Computed values

orthorhombic MgZn2S3 in Imm2, point defect Zn_S, Wyck. 4d, x/a = 0, y/b = 0.17, z/c = 0.26; r2SCAN with HSE06 band edges (remark: further charges may be stable); transition level above valence band (+2/+1) 1.81 eV; transition level below conduction band (+2/+1) 1.88 eV; transition level above valence band (+1/0) 2.10 eV; transition level below conduction band (+1/0) 1.59 eV; transition level above valence band (0/-1) 3.20 eV; transition level below conduction band (0/-1) 0.50 eV
tetragonal Cd2SnSiAs4 in I-4, point defect Sb_Sn; DD-RSH-CAM; transition level above valence band (+1/0) 0.98 eV; transition level below conduction band (+1/0) 0.00 eV
rhombohedral Al3O3N in R-3m, point defect Si_Al, 9d site (0.5, 0, 0.5); r2SCAN with HSE06 band edges (remark: further charges may be stable); transition level above valence band (+1/-1) 5.63 eV; transition level below conduction band (+1/-1) 0.23 eV
monoclinic Ag4CdSi2S7 in Cc, point defect Va_Ag, at (0.22, 0.3, 0.08), Wyckoff 4a; DD-RSH-CAM; transition level above valence band (+1/-1) 0.64 eV; transition level below conduction band (+1/-1) 2.27 eV